formula; space group; functional; remark; result; lab value
triclinic CuWO4; P-1; MS2; -; "elastic stiffness c33 187 GPa; elastic stiffness c44 75.1 GPa; elastic stiffness c66 74.0 GPa"; -
pseudobrookite magnesium dititanate; -; BEEF-vdW; -; "elastic stiffness c33 234 GPa; elastic stiffness c44 73.0 GPa; elastic stiffness c66 52.6 GPa"; -
dolomite (calcium magnesium carbonate); -; HSE06; -; calculated VBM–CBM gap 7.21 eV; -
BaIrO3; Pm-3m; revPBE; -; "compressional wave velocity vp 4.92 km s⁻¹; shear sound velocity 2.43 km s⁻¹; Debye temperature θD 338 K"; BaIrO3 (3C): Debye temperature = 335 K (calorimetric, low-temperature specific heat)
A-type cerium(III) oxide; -; LAK; -; E_form -3.71 eV atom⁻¹; formation enthalpy = -1796.2 kJ/mol (298 K)
L12 ZrRh3; -; PBE0; -; bulk modulus K 240 GPa; -
Fe2B2O5; P-1; MS2; -; volume per atom 10.0 A^3/atom; -
bismuth telluroiodide; No. 156; r²SCAN0; of the electrons alone, at long wavelengths; "optical refractive index 2.97; Δn 0.885"; -
terbium tetraboride; No. 127; r²SCAN+rVV10; -; "elastic stiffness c33 463 GPa; elastic stiffness c44 121 GPa; elastic stiffness c66 143 GPa"; -
Heusler Ni2ZrSn; -; vdW-DF-cx; -; E_form -0.55 eV atom⁻¹; -
1T-tin diselenide; No. 164; PBEsol; -; E_form -0.34 eV atom⁻¹; formation enthalpy = -124.7 kJ/mol (298 K)
AlB2-type hafnium diboride; No. 191; optB86b-vdW; -; "unit-cell edge length a 3.138 angstrom; unit-cell edge length c 3.483 angstrom"; a = 3.142, c = 3.476 Å (hexagonal)